Calculated properties

Within r²SCAN ΔSCF on r²SCAN+rVV10 geometries, a surface Si atom (bonded to 3 Co and 2 Si, and to N of the adsorbate; level with the adsorbate-free surface's top heavy atom) beside reacted trisilylamine (split into H7NSi3 (on Co and Si), H (on Co) and H (on Co and Si)) on bare CoSi2(111), ending in a Si-Co-Si trilayer (coverage 0.91 per nm²) (remark: its lab check passed, but had no case like this; other products may be lower) is found to have a core-level Si 2p3/2 binding energy (from the Fermi level, calibrated to one measured line) of 99.84 eV, a core-level Si 2p3/2 binding-energy shift (relative to the substrate's own line) of 0.45 eV, an initial-state part of the Si 2p3/2 shift (relative to the substrate's own line) of 0.33 eV and a final-state (screening) part of the Si 2p3/2 shift (relative to the substrate's own line) of 0.12 eV.
Within PBEsol ΔSCF on r²SCAN+rVV10 geometries, a Si atom (bonded to 3 Cl and Si; one of 2 alike) of intact adsorbed Si2Cl6 on bare (110) face of RuAl (coverage 1.00 × 10¹⁴ cm⁻²) (remark: its lab check passed, but had no case like this; at best metastable, as a reacted form is lower) is found to have a core-level Si 2p3/2 binding energy (from the Fermi level, calibrated to one measured line) of 102.52 eV.